Calculated properties

| crystal | symmetry | functional | remark | mixing energy relative to KScTe$_{4}$ and KYTe$_{4}$ in the P4/nbm structure [meV/atom] |
|---|---|---|---|---|
| ScYK$_{2}$Te$_{8}$ | P422, tetragonal | WC | doubtful: it includes the strain energy of another functional's geometry | 0.241 |